Simulation summary

one In atom filling a single Co vacancy 3.0 Å beneath the Co/Si-terminated (100) facet of CoSi | rev-vdW-DF2 (remark: this method missed its lab check on pure metals; the clean slab may be magnetic; metastable, as a structure with a displaced host atom lies over 1 eV lower) | incorporation energy of In in place of Co (In supplied by gaseous InH3 minus 3/2 H2, removed atom added to the ferromagnetic Co crystal) 1.53 eV
Si in Fd-3m, interstitial S at the 30° Shockley partial, Burgers vector 1/6⟨112⟩, line along ⟨110⟩, glide plane (111), core structure: glide set, with its core atoms paired along the line, one defect per 15.4 Å of line | HSE06 on r2SCAN geometries (remark: the same calculation in r2SCAN missed its lab check) | defect–dislocation binding energy at E_F = E_V + 0.16 eV, positive for attraction 1.80 eV | defect–dislocation binding energy at E_F = E_V + 1.11 eV, positive for attraction 1.80 eV